Computed values

Calculations on Zn₃Cd₂S₄Se (R3m) (at 1 GPa) with DFT (r2SCAN) yield an effective mass of electrons of 0.17 m_e.
With HSE06@PBE, we obtain for Al2PAs (P3m1) (-2.4% uniaxial strain along [0001]) a computed band gap of 2.31 eV.
Calculations on SnZnY (Ima2) with SevenNet-0 (machine-learned potential) (remark: doubtful: it relaxed to a cell whose proportions differ from the given one's by over 8%) yield a B0 of 60 GPa.
With DFT (PBE), we obtain for GaK₃Se₃ (P2₁/c) (under biaxial strain of -4.5% in the (010) plane, other dimensions fixed) a mean nearest-neighbour distance of 2.736 angstrom, a minimum first-shell coordination distance d_min of K of 3.118 angstrom and a maximum distance from K to its first-shell neighbors of 4.188 angstrom.
Calculations on TiCrCN (Cm) with WC yield a net magnetization of 0.00 μB/atom.
With DFT (r2SCAN), we obtain for Al₆Ti₂Ta (C222) (at 5 GPa) a cell parameter a of 4.938 angstrom, a b lattice parameter of 8.424 angstrom, a lattice parameter c of 6.898 angstrom, a ρ_calc of 5.077 g cm⁻³, a mean nearest-neighbour distance of 2.680 angstrom and a minimum first-shell coordination distance d_min of Ta of 2.687 angstrom.
With SCAN, we obtain for VNbTi₂O₈ (C2/m) a maximum site-projected spin moment of 1.711 Bohr magnetons.
With CHGNet 0.3.0 (machine-learned potential), we obtain for Co₂GeSi (P2₁) (-0.5% uniaxial strain parallel to [010]) a V/N of 11.6 Å3/atom.